Simulation summary

Compound & Space group & Case & Method & Smallest boron–phosphorus separation at maximum stress between atoms that were neighbours at zero strain [angstrom] & Largest separation of initially neighbouring boron and phosphorus atoms at the highest stress reached [angstrom] \\
\hline
BP & F-43m & in shear on (111) along [-1-12], other stresses relaxed & DFT (r2SCAN) & 1.88 & 2.10 \\